We ran r2SCAN on r2SCAN+rVV10 geometries on one HF molecule in ordinary-density a-SiO2 constructed with a bond-switching algorithm (at one cell's bottleneck, in a ring of 8 Si and 8 O atoms, centred 1.98 Å from the nearest atom of the undisturbed glass, closest contact H to O 1.60 Å) (remark: not checked against measurements; the glass is a bond-switching model) and found that its percolation barrier for permeation through the glass, measured from the free gas is 0.23 eV and its diffusion activation energy E_D (maximum along the most favourable pathway through the glass, measured from the most stable site) is 0.69 eV.
When the ligand transfer F* + SiBr4 → Br* + SiFBr3, which hands Br to a top In atom (originally bonded to 3 O and 3 F) on fluorinated (111) facet of bixbyite In2O3 carrying 3.4 F per square nanometre (1.78 nm² cell) is calculated with transition-state theory on rev-vdW-DF2//r2SCAN+rVV10 (remark: r2SCAN+rVV10 missed its lab check on barriers; a higher saddle may lie on the way; a lower path may exist; the barrier may be largely the molecule's release from another site; the reagent may bind far more strongly at the surface's O), the log10 of the kinetic constant in s⁻¹ for the adsorbed molecule passing over the barrier at 150 °C is 0.7, the log10 of the kinetic constant in s⁻¹ for the adsorbed molecule passing over the barrier at 250 °C is 3.1 and the log10 of the kinetic constant in s⁻¹ for the adsorbed molecule passing over the barrier at 350 °C is 4.7.
When the reaction Si-O + HCl → Si-Cl + H-O of one molecule with one Si-O bond in Si40O40N18C10H14 model of amorphous SiOCN with 11 at.% hydrogen (lowest found in a search over such bonds) is calculated with PBE0-D3(BJ) on r2SCAN+rVV10 geometries (remark: barely checked against measurements; the glass is a bond-switching model; probably about 0.2 eV too low, to judge by coupled cluster on molecules), the energy of the transition state with respect to the separated reactants (free molecule and glass) is 0.41 eV.
When an ordered monolayer of the phosphonic acid C18H39O3P (R-PO(OH)2 → RPO3H* + H*, R = octadecyl, H* on a surface anion) on bare rutile GeO2(110) (3.74 molecules per nm², 2 per cell) is calculated with BEEF-vdW on rev-vdW-DF2 geometries (remark: this kind of calculation missed its lab check; sensitive to the slab's thickness; such changes were mostly too negative; protons moved, so the layer isn't quite the equation's product), the work function change upon coating (vacuum level shift, no band bending) is -2.41 eV.
When an In atom (neighbours O at 1.99, 2.01, 2.08 and 2.13 Å; nearest metal Ga at 3.14 Å; 2.59 Å from the defect) at interstitial H (charge +1; as a hydroxyl; nearest metals Ga at 2.5 Å, In at 2.6 Å, In at 2.9 Å, In at 3.0 Å and In at 3.1 Å) in non-crystalline In-Ga oxide of metal composition In:Ga = 3:1 is calculated with HSE06 ΔSCF on r2SCAN geometries (remark: not checked against measurements; a learned potential made the glass; without the cell's charged background, about 0.2 eV higher per unit of positive charge), the In 3d core-level binding energy shift relative to the In average in the defect-free film is 0.79 eV.
When an ordered monolayer of the alcohol C4H10O (R-OH → RO* + ½ H2, R = butyl) on adsorbate-free TiN(100) (3.2 molecules per nm², 2 per cell) is calculated with optB88-vdW on rev-vdW-DF2 geometries (remark: this kind of calculation missed its lab check; such changes were mostly too negative; noisy by about 0.05 eV), the ΔWF upon coating is 0.06 eV.
We ran HSE06 ΔSCF on r2SCAN+rVV10 geometries on a C atom (in C4H13N2OZr; bonded to 3 H and N; one of 4 alike) of the adsorbed product of the step O-Zr(NMe2)3* + H2O → O-Zr(NMe2)2(OH)* + HNMe2 (earlier: Zr(NMe2)4 binds at O-H and loses NMe2 as HNMe2) on amorphous InGaZnO4 surface with OH at an areal density of 6.9 nm⁻² (coverage 0.86 per nm²) (remark: not checked against measurements; one small patch, and a learned potential made the glass; the surface is metastable, as it has a lower form; the product may have lower forms) and found that its carbon 1s core-level binding-energy shift relative to gas-phase TDMAZ C bonded to 3 H and N, averaged over 8 atoms is -0.28 eV.
We ran transition-state theory on RPBE with r2SCAN+rVV10's prefactor on a single Au adatom at an A step (with a square microfacet) of Zn(0001) (remark: the same calculation in r2SCAN+rVV10 missed its lab check on barriers) and found that its ledge-diffusion hop rate per path along the step bottom at 25 °C is 1.5e+07 s⁻¹, its ledge-diffusion hop rate per path along the step bottom at 100 °C is 1.6e+08 s⁻¹, its ledge-diffusion hop rate per path along the step bottom at 250 °C is 2.5e+09 s⁻¹ and its ledge-diffusion hop rate per path along the step bottom at 400 °C is 1.1e+10 s⁻¹.
We ran optB88-vdW//rev-vdW-DF2 on CHCHO* → C2H2* + O* on Ir(100) (remark: not checked against measurements) and found that its reaction energy at infinite separation of the adsorbed species is -0.41 eV.
We ran BEEF-vdW on rescaled rev-vdW-DF2 geometries on H penetration into hexagonal MoSi2 through its Si-terminated (10-11) surface (the most weakly bound atom of an adsorbed layer of 9.8 H atoms/nm² (7 per cell), with the others left on the surface, from its most stable site up to 2.15 Å deep to that 2.15 to 4.3 Å deep) (remark: not checked against measurements) and found that its overall electronic energy barrier (w/o ZPVE) is 0.55 eV.
We ran r2SCAN+rVV10//rev-vdW-DF2 on bond scission in Mo(HCl)(NH)* to give Mo(NH)* and HCl* on a β-Mo2N(001) slab terminated by Mo and N atoms (remark: the same calculation in rev-vdW-DF2 missed its lab check) and found that its E_TS − E_IS, with the adsorbed reactant as initial state is 0.38 eV.
We ran PBEsol on HSE06 geometries on the Ca-Ta pair (Ca(Hf)–Ta(Hf)) in monoclinic hafnium oxide (space group P2_1/c) (charge 0, spin 1/2, about C1 symmetry, nucleus: Ta with 7 O at 1.87 to 2.24 Å, part of the defect, 3.85 Å from the atom with the most spin) (remark: transition-metal guests' couplings missed their lab check; this charge is never the stable one; the PAW potential made test molecules' isotropic parts too large; the isotropic part lacks core polarization) and found that its ¹⁸¹Ta isotropic hyperfine constant a is -1.08 MHz.
When an O atom (of a hydroxyl; neighbours Zn at 2.01 Å (which has 4 O), In at 2.17 Å (5 O); H at 0.968 Å; 0.97 Å from the defect) at interstitial H (charge +1; as a hydroxyl; nearest metals Zn at 2.4 Å, In at 2.7 Å, In at 2.8 Å, In at 3.0 Å and In at 3.5 Å) in non-crystalline In-Zn oxide of metal composition In:Zn = 5:1 is calculated with r2SCAN ΔSCF (remark: a learned potential made the glass; without the cell's charged background, about 0.2 eV higher per unit of positive charge), the O 1s core-level binding energy shift relative to the O average in the defect-free film is 1.24 eV.
When the fragmentation of surface-bound SiH3CH3 into CH3 and SiH3 adsorbates on Si-terminated CoSi2(111) after preadsorption of 9.9 × 10¹⁴ Cl atoms/cm² (1.12 nm² cell) is calculated with harmonic transition-state theory on rev-vdW-DF2 (remark: this method missed its lab check on clean surfaces' barriers; the layer has a lower arrangement that the search missed; the surface itself rearranges; may include a further rebuilding of the surface; no saddle, and the path may rise further), the log10 of the reactive sticking probability at 300 °C, assuming no blocking by the layer is -28.2.
We ran r2SCAN ΔSCF on r2SCAN+rVV10 geometries on a Si atom (in Cl3Si; bonded to 3 Cl, and to O of the surface) of reacted SiCl4 (split into Cl3Si (on O) and Cl (with no bond to the surface)) on amorphous Ta2O5 surface with OH at an areal density of 4.7 nm⁻² (coverage 0.79 per nm²) (remark: its lab check passed, but had no case like this; one small patch, and a learned potential made the glass; the surface is metastable, as it has a lower form; other products may be lower) and found that its Si 2p3/2 core-level binding energy (CLBE, from the surface's pre-adsorption vacuum level, aligned to one measured peak) is 107.56 eV.
When Ag on Ti's site in amorphous Ti42Si8N50 (mean over sites) is calculated with r2SCAN (remark: not checked against measurements; a learned potential made the glass; only 2 sites gave a value; sites were chosen for an easy hop of the host's atom), the dopant–vacancy pair binding energy, adjacent Ti vacancy, positive if attractive is -0.33 eV.
We ran r2SCAN on a Zn atom (neighbours O at 2.01, 2.01, 2.01 and 2.01 Å; nearest metal Zn at 2.72 Å; 6.38 Å from the defect) at an O vacancy holding one H (charge 0; as H on metal; the missing O was bonded to 2 Ga and 1 Zn; nearest metals Ga at 1.8 Å, Ga at 1.9 Å, Zn at 3.3 Å, Ga at 3.3 Å and Ga at 3.3 Å) in non-crystalline Ga-Zn oxide of metal composition Ga:Zn = 2:1 (remark: not checked against measurements; a learned potential made the glass; the structure isn't a minimum in HSE06; it may ionize in a larger cell; the isotropic part lacks core polarization; this form is never the stable one in HSE06) and found that its isotropic ⁶⁷Zn hyperfine coupling constant is 26.8 MHz, its principal ⁶⁷Zn hyperfine coupling constant of smallest magnitude is 26.3 MHz, its ⁶⁷Zn hyperfine tensor eigenvalue of second-largest magnitude is 26.5 MHz and its principal value of A(⁶⁷Zn) with the largest magnitude is 27.7 MHz.
When an O atom (neighbours Ga at 1.91 Å (which has 5 O), Ga at 1.98 Å (4 O), Ga at 1.99 Å (6 O), Zn at 2.31 Å (5 O); 2.92 Å from the defect) at an O vacancy holding one H (charge 0; as H on metal; the missing O was bonded to 2 Ga; nearest metals Ga at 1.7 Å, Ga at 2.1 Å, Ga at 2.7 Å, Zn at 2.8 Å and Zn at 3.1 Å) in amorphous In-Ga-Zn-O (In:Ga:Zn = 1:4:1) is calculated with HSE06 on r2SCAN geometries (remark: not checked against measurements; a learned potential made the glass; it may ionize in a larger cell; this form is never the stable one in HSE06), the ¹⁷O a_iso is -49.2 MHz, the ¹⁷O hyperfine coupling A_xx (smallest-magnitude principal value) is -38.8 MHz, the intermediate-magnitude principal value of the ¹⁷O hyperfine tensor is -38.9 MHz and the principal value of A(¹⁷O) with the largest magnitude is -69.8 MHz.
We ran HSE06 on vanadium (V, which isn't a vacancy) on Si's site next to interstitial F in 4H-SiC (space group P63mc) (4H polytype, charge -1, spin 1/2, on the hexagonal site of Si, about Cs symmetry, nucleus: Si with 4 C at 1.85 to 1.90 Å, 3.1 Å from the atom with the most spin, mean of 2 alike) (remark: a mean over unlike nuclei or directions; the isotropic part lacks core polarization) and found that its ²⁹Si principal hyperfine coupling constant (smallest in magnitude) is -22.8 MHz, its ²⁹Si A-tensor principal component of second-largest magnitude is -23.3 MHz and its largest-magnitude principal value of the ²⁹Si hyperfine tensor is -27.8 MHz.
We ran RPBE//rev-vdW-DF2 on Ni(tmeda)Cl2 adsorbed on Ni/Si-terminated NiSi(111) precovered with 7.8 Ni per nm² (1.54 nm² cell, tmeda: tetramethylethylenediamine) (remark: the same calculation in rev-vdW-DF2 missed its lab check on clean surfaces; an adsorbed state may be short-lived; it may split as it lands; may be bound too weakly, as this method favours another spin) and found that its adsorbate binding energy (negative = attractive) is -0.96 eV.
When Li on Zn's site next to Mg on Zn's site in wurtzite ZnO (space group P63mc) (charge 0, spin 1/2, about Cs symmetry, nucleus: O with 1 Li at 1.89 Å, 1 Mg at 1.93 Å and 2 Zn at 1.94 Å, 3.36 Å from the atom with the most spin) is calculated with r2SCAN on HSE06 geometries (remark: in a test radical the isotropic part was over 25% off the all-electron value), the ¹⁷O hyperfine coupling (A_xx + A_yy + A_zz)/3 is -1.78 MHz and the anisotropic ¹⁷O hyperfine coupling constant b (A∥ = a + 2b) is -2.79 MHz.
When a Si dangling bond (backed by two Si and one Ge, a centre of the Pb family) with N in place of the Si near the interface of SiO2/Si0.5Ge0.5(001) interface with the Si0.5Ge0.5 strained to Si (0.9 Å into the Si0.5Ge0.5 from interface 1) is calculated with HSE06 (remark: one site in one model), the total spin magnetisation in charge state 0 is 0.00 μ_B, the d(N–Si), shortest bond of the N atom, q = 0 is 1.739 Å and the atomic charge of N in the intrinsic atomic orbital basis, charge state 0 is -0.98 e.
We ran transition-state theory on RPBE-D3(0) on r2SCAN+rVV10 geometries on one Br atom on free-standing monolayer h-BN with a single B vacancy whose 3 rim atoms are replaced by O (remark: not checked against measurements; bonds of the sheet break open; the atom probably desorbs more easily than it passes; rough, by a factor of ten or more; no tunnelling) and found that its decadic logarithm of the rate coefficient in s⁻¹ for surmounting the through-sheet barrier from the landing site at 25 °C is -68.4 and its decadic logarithm of the rate coefficient in s⁻¹ for surmounting the through-sheet barrier from the landing site at 400 °C is -24.2.
When the Bi-vacancy pair (Bi(Si)–V(Si)) in diamond cubic silicon (space group Fd-3m) (charge +1, spin 1, about Cs symmetry, nucleus: Si with 3 Si at 2.34 to 2.37 Å and 1 Bi at 2.77 Å, 4.52 Å from the atom with the most spin) is calculated with PBEsol on HSE06 geometries (remark: the ground state is unsure; not a gapped ground state in this method; rough, as it's sensitive to the k-mesh; the isotropic part lacks core polarization), the isotropic hyperfine interaction with the ²⁹Si nucleus is -4.68 MHz and the axial component b of the ²⁹Si hyperfine tensor (A∥ = a + 2b) is -1.94 MHz.
We ran r2SCAN molecular dynamics on the recoil ejection of SiCl from the surface of Si0.5Ge0.5(100)-(2×1):H, one H per dimer atom, with an Cl areal density of 0.8 nm⁻² replacing H (kick along the outward normal to the group SiCl as a whole, which has 3 Si-Ge bonds to the surface and whose Si lies 1.94 Å below the highest atom, 1.22 nm² cell at 0 K, one trajectory after a recoil of 8.045 eV) and found that its magnetic moment summed over the atomic spheres of the SiCl at 10.32 fs is 0.00 μ_B, its magnetic moment summed over the atomic spheres of the SiCl at 23.74 fs is 0.00 μ_B, its magnetic moment summed over the atomic spheres of the SiCl at 36.56 fs is 0.00 μ_B, its magnetic moment summed over the atomic spheres of the SiCl at 54.16 fs is 0.10 μ_B, its magnetic moment summed over the atomic spheres of the SiCl at 73.96 fs is 0.00 μ_B and its magnetic moment summed over the atomic spheres of the SiCl at 98.16 fs is 0.00 μ_B.
We ran r2SCAN on the fcc Al Σ19(331)[1-10] STGB containing a solute Si atom (substituting for Al 1.3 Å from the boundary plane, one solute atom per 0.87 nm²) (remark: this method missed its lab check) and found that its solute segregation energy, referenced to a substitutional site in bulk Al (negative values favour segregation) is -0.34 eV.
We ran rev-vdW-DF2 on Mo((CH3)3CN)2(N(CH3)2)2 adsorbed on Mo(321) precovered with 9.0 NH per nm² (1.67 nm² cell) (remark: the layer rearranges into a higher form than its reference, and a lower one may exist; it may split as it lands; the search may have missed a lower arrangement of the layer) and found that its shortest Mo-Mo bond length at the adsorbate/surface interface is 3.08 Å, its shortest adsorbate-to-substrate N–Mo bond distance is 2.20 Å, its r_max(C–C), adsorbate-internal bonds is 1.54 Å, its length of the longest Mo-N bond within the adsorbed species is 2.13 Å and its length of the longest C-N bond within the adsorbed species is 1.48 Å.
When Pca2₁ HfO2 with 3.12% Al on cation sites and 1.56% H on anion sites (stress-free, one quasi-random Hf31AlO63H cell, uniform polarization reversal through the tetragonal structure) is calculated with r2SCAN (remark: the same calculation in r2SCAN+rVV10 missed its lab check; the tetragonal structure is distorted; real films switch at far lower fields), the forward-switching intrinsic E_c, from the steepest gradient of the energy–polarization path is 18.8 MV/cm and the theoretical intrinsic coercivity from the steepest slope of the polarization-reversal path, backward is 16.1 MV/cm.
We ran r2SCAN on Ge on Y's site next to Si on Y's site in cubic Y2O3 (space group Ia-3) (charge 0, C1 symmetry, local vibrational mode: the 2nd highest of 4, mainly a stretch of O-Si) and found that its fraction of the mode's kinetic energy on one O atom 1.68 Å from the defect Si atom is 0.63, its fraction of the mode's kinetic energy localized on the defect's Si atom is 0.31 and its angle between ⟨111⟩ and the displacement of the defect Si atom is 5 deg.
When Zr-substituted wurtzite Zn0.67Mg0.33O (cation-site fraction 2.08%) with compensating cation vacancies (cation-site fraction 2.08%) (stress-free, one quasi-random Zn30Mg16ZrO48 cell, lowest unconstrained path found for polarization reversal in 48 formula units) is calculated with HSE06 on r2SCAN+rVV10 geometries, the computed electronic band gap (at the transition state) is 3.49 eV.
We ran HSE06 on an adatom of As on free-standing monolayer 2H-WS2 (remark: not checked against measurements) and found that its energy of formation when neutral, from solid arsenic is 2.71 eV.
When CH3CH(CH3)NCHCH adsorbed on Al-terminated Ni2Al3(10-11) is calculated with rev-vdW-DF2, the shortest adsorbate-to-substrate C–Al bond distance is 2.06 Å, the shortest adsorbate-to-substrate N–Al bond distance is 1.94 Å, the r_max(C–C), adsorbate-internal bonds is 1.53 Å and the length of the longest C-N bond within the adsorbed species is 1.49 Å.